DFT results

At the r2SCAN level, an ordered alloy with P on 1 of 4 As sites in GaAs (F-43m) (neutral Ga4As3P cell of symmetry P-43m, in tension along [111], other stresses relaxed) shows a bond distance r_Ga–P (bond with the largest elongation, ε_tensile = 0%) of 2.389 Å, a bond distance r_Ga–P (bond with the largest elongation, ε_tensile = 1%) of 2.404 Å, a bond distance r_Ga–P (bond with the largest elongation, ε_tensile = 2.5%) of 2.429 Å, a bond distance r_Ga–P (bond with the largest elongation, ε_tensile = 5%) of 2.473 Å, a bond distance r_Ga–P (bond with the largest elongation, ε_tensile = 7.5%) of 2.527 Å and a bond distance r_Ga–P (bond with the largest elongation, ε_tensile = 10%) of 2.587 Å.